First-principles data

SevenNet-l3i5+D3(BJ) (machine-learned potential) run on C24H15F6O8AsS8 (P-1) finished: volume = 12 A^3/atom